DFT results

PBEsol gives F in an interstitial position in zinc-blende indium arsenide (charge -1) (remark: the host's gap nearly or wholly closes in this functional) a F–In stretching force constant for the 3 nearest In neighbors of 0.1 eV/Å², a F–In stretching force constant for the 4th nearest In atom of 0.1 eV/Å² and a F–As stretching force constant for the 6 nearest As neighbors of 1.0 eV/Å².
HSE06 gives a F atom occupying a P lattice site in zinc-blende indium phosphide (neutral, F relaxed off the site, like an interstitial beside a vacancy) (remark: rough, as an atom is too loosely held to be harmonic) a longitudinal force constant between F and each of the 2 nearest In atoms neighboring it or its starting site of 3.4 eV/Å² and a F–In stretching force constant for the 3rd to 4th nearest In among the neighbors of F and of its initial site of -0.1 eV/Å².